Computed values

Zr<sub>6</sub>NbAu [I4/mmm, No. 139] / r²SCAN / width of the hyperbolic region 0.00 eV / interband ε<sub>2</sub> averaged over 800–2500 nm 57
Mg<sub>4</sub>Sn<sub>5</sub> [I4/mmm, No. 139] / r²SCAN / width of the hyperbolic region 0.00 eV / interband ε<sub>2</sub> averaged over 800–2500 nm 86
La<sub>3</sub>Al<sub>9</sub>Ge<sub>2</sub> [Immm, No. 71] / r²SCAN / width of the hyperbolic region 0.00 eV / interband ε<sub>2</sub> averaged over 800–2500 nm 62
CaPtGe [Imm2, No. 44] / r²SCAN / width of the hyperbolic region 0.40 eV / interband ε<sub>2</sub> averaged over 800–2500 nm 17
Zr<sub>2</sub>TaSe<sub>6</sub> [C2/m, No. 12] / r2SCAN+rVV10 / width of the hyperbolic region 0.36 eV / interband ε<sub>2</sub> averaged over 800–2500 nm 3.5
Mg3In4Sn4 [C2/m] / r²SCAN / width of the hyperbolic region 0.00 eV / interband ε<sub>2</sub> averaged over 800–2500 nm 80
Nb3Mo2Ru [Cmmm] / r²SCAN / width of the hyperbolic region 0.00 eV / interband ε<sub>2</sub> averaged over 800–2500 nm 45
Zr<sub>3</sub>Co<sub>2</sub>Au<sub>3</sub> [P-62m, No. 189] / r²SCAN / width of the hyperbolic region 0.00 eV / interband ε<sub>2</sub> averaged over 800–2500 nm 39
ScMg<sub>5</sub> [P4/mmm, No. 123] / r²SCAN / width of the hyperbolic region 0.00 eV / interband ε<sub>2</sub> averaged over 800–2500 nm 54
CaYMg<sub>14</sub> [P-6m2, No. 187] / r²SCAN / width of the hyperbolic region 0.00 eV / interband ε<sub>2</sub> averaged over 800–2500 nm 69
Ag<sub>8</sub>Zn<sub>3</sub>In<sub>2</sub> [P2/m, No. 10] / r²SCAN / width of the hyperbolic region 0.00 eV / interband ε<sub>2</sub> averaged over 800–2500 nm 58
CeMg [P4/mmm, No. 123] / r²SCAN / width of the hyperbolic region 0.00 eV / interband ε<sub>2</sub> averaged over 800–2500 nm 36
Sc<sub>3</sub>Mg<sub>2</sub> [P4/mmm, No. 123] / r²SCAN / width of the hyperbolic region 0.00 eV / interband ε<sub>2</sub> averaged over 800–2500 nm 27
CaLa2PdPt2Sn3 [Amm2] / r²SCAN / width of the hyperbolic region 0.00 eV / interband ε<sub>2</sub> averaged over 800–2500 nm 27
Ca<sub>2</sub>Au<sub>7</sub>Zn [P-4m2, No. 115] / r²SCAN / width of the hyperbolic region 0.00 eV / interband ε<sub>2</sub> averaged over 800–2500 nm 32
Ag<sub>5</sub>ZnSb [P4/mmm, No. 123] / r²SCAN / width of the hyperbolic region 0.00 eV / interband ε<sub>2</sub> averaged over 800–2500 nm 39
CuZn<sub>2</sub> [Cmcm, No. 63] / r²SCAN / width of the hyperbolic region 0.00 eV / interband ε<sub>2</sub> averaged over 800–2500 nm 12
LaRuCu [Imma] / r²SCAN / width of the hyperbolic region 0.00 eV / interband ε<sub>2</sub> averaged over 800–2500 nm 39
CaNi<sub>2</sub>RhB [P4/mmm, No. 123] / r²SCAN / width of the hyperbolic region 0.00 eV / interband ε<sub>2</sub> averaged over 800–2500 nm 38
Ca2Zn2Al [C2/m] / r²SCAN / width of the hyperbolic region 0.00 eV / interband ε<sub>2</sub> averaged over 800–2500 nm 40
Hf2Zr3N4 [P-3m1] / r²SCAN / width of the hyperbolic region 0.00 eV / interband ε<sub>2</sub> averaged over 800–2500 nm 46
anti-ThCr2Si2-type Ho<sub>2</sub>BiO<sub>2</sub> / r²SCAN / width of the hyperbolic region 2.00 eV / interband ε<sub>2</sub> averaged over 800–2500 nm 2.0
SrPd<sub>4</sub>Bi<sub>2</sub> [P4<sub>2</sub>/mnm, No. 136] / r²SCAN / width of the hyperbolic region 0.00 eV / interband ε<sub>2</sub> averaged over 800–2500 nm 42
BaCaZn<sub>2</sub>Ga<sub>2</sub> [P-3m1, No. 164] / r²SCAN / width of the hyperbolic region 0.00 eV / interband ε<sub>2</sub> averaged over 800–2500 nm 22
La<sub>8</sub>MgCu<sub>2</sub> [C2/m, No. 12] / r²SCAN / width of the hyperbolic region 0.00 eV / interband ε<sub>2</sub> averaged over 800–2500 nm 52
MgAg<sub>4</sub>Ga<sub>3</sub> [C2/m, No. 12] / r²SCAN / width of the hyperbolic region 0.00 eV / interband ε<sub>2</sub> averaged over 800–2500 nm 44
CaZnAl [R-3m, No. 166] / r²SCAN / width of the hyperbolic region 0.00 eV / interband ε<sub>2</sub> averaged over 800–2500 nm 55
BaPd<sub>2</sub>In<sub>2</sub> [I4/mmm, No. 139] / r²SCAN / width of the hyperbolic region 0.00 eV / interband ε<sub>2</sub> averaged over 800–2500 nm 32
hexagonal iron monostannide / r²SCAN / width of the hyperbolic region 0.00 eV / interband ε<sub>2</sub> averaged over 800–2500 nm 37
Pd2Te [I4/mmm] / r²SCAN / width of the hyperbolic region 0.00 eV / interband ε<sub>2</sub> averaged over 800–2500 nm 13
SrCaCuAl [R3m, No. 160] / r2SCAN+rVV10 / width of the hyperbolic region 0.00 eV / interband ε<sub>2</sub> averaged over 800–2500 nm 28
DyNiIn<sub>2</sub> [Cmcm, No. 63] / r²SCAN / width of the hyperbolic region 0.00 eV / interband ε<sub>2</sub> averaged over 800–2500 nm 29